Formula	Space group	Case	Method	Remark	Result
SnGeSSe	Pmc21	sheet, 3 layers	PBE	-	hole mass (harmonic mean over directions) 0.426 m_e
(11-20) hexagonal La2O3 surface	P-3m1	5.9 Å thick	PBEsol	-	surface energy 1.15 J/m2
YbBiSb	Amm2	-	PET-OMat-S (machine-learned potential)	-	energy of formation -0.49 eV/atom
SrCeO3	P3m1	-	SevenNet-0 (machine-learned potential)	-	volume 15.7 Å³/atom
In9AlGa2Se12	P31m	-	B3LYP	doubtful: it includes the strain energy of another functional's geometry	energy of mixing from In3GaSe4 and In3AlSe4 in the P3m1 structure -2.056 meV/atom
NiCuAl	Imm2	neutral Al antisite on the Cu site, relative to the pure elements, supercell of 27 atoms	r²SCAN	doubtful: it includes the strain energy of another functional's geometry	defect formation energy -0.55 eV
2H-WS2	P6_3/mmc	ultrathin sheet, 4-layer	rev-vdW-DF2	-	cleavage energy 0.39 J/m2
Al3In2GaTe3Se3	-	ultrathin sheet	HSE06@PBE	doubtful	electron affinity 3.29 eV